We ran LAK on ordered In0.75Ga0.25N (R-3m, No. 166) and found that its volume is 12.1 Å³/atom. When rock-salt HNa is calculated with GLLB-SC, the calculated smallest direct gap is 8.651 eV. We ran DFT (PBEsol) on AuCs (Pm-3m, No. 221) and found that its hole mass (harmonic mean over directions) is 0.137 m_e, its shear modulus (Hill average) is 8.23 GPa, its Young's modulus (Hill average) is 20.93 GPa, its elastic constant C11 is 22.36 GPa and its elastic constant C12 is 11.67 GPa. When zinc-blende AsGa ((001) plane strained biaxially by +2.4%, remaining dimensions unchanged) is calculated with DFT (PBEsol), the energy relative to the unstrained cell is 12.05 meV/atom and the mean in-plane stress, positive in tension is 3.351 GPa. When Al3CuNi (P3m1, No. 156) is calculated with r2SCAN meta-GGA, the lowest optical phonon at the zone centre (negative if imaginary) is 170.3 cm⁻¹. We ran r2SCAN meta-GGA on Mg2N2Sr (P-3m1, No. 164) (using the CaMg2N2 cell parameters) and found that its calculated band gap is 2.42 eV. We ran GW (G₀W₀@LDA) on B2NP (P-4m2, No. 115) ([001] axis strained uniaxially by +4.5%) and found that its calculated smallest direct gap is 1.784 eV. When ordered Mg0.5Zn0.5Te (P-4m2, No. 115) is calculated with HSE06 hybrid DFT, the calculated smallest direct gap is 2.490 eV.